Simulation summary

Zr4CoAg (space group P4/mmm, No. 123) by PET-OMat-S (machine-learned potential) → lowest zone-center optical phonon frequency (negative if imaginary) 59.15 cm^-1
zhangpeishanite (BaFCl), (1 0 0)-oriented surface, 8.7 Å film by DFT (PBEsol) → surface energy per unit area 0.4 J/m2